ordered AlSe0.25S0.75 (#156)
functional: PET-OMAD-S+D3(BJ) (machine-learned potential)
ΔE_f: -0.8 eV per atom

Ni16V6Ge7 (#225)
functional: PBE
ΔE_f: -0.2 eV per atom